1. amorphous InGaZnO4 (cooled at 270 K/ps), Ga atom (bonded to 4 O; 3.03 Å from the defect) at an O vacancy holding one H (charge -1; as H on metal; the missing O was bonded to 2 In and 2 Zn; nearest metals Zn at 1.7 Å, Zn at 1.9 Å, In at 2.7 Å, In at 2.7 Å and Ga at 3.2 Å): HSE06 on r2SCAN geometries (remark: such values missed their lab check; a learned potential made the glass; metals trap two of the electrons, and in HSE06 such forms are almost never as stable as charge +1; includes a lasting rearrangement of the glass) nuclear quadrupole coupling constant C_Q of ⁷¹Ga 15.0 MHz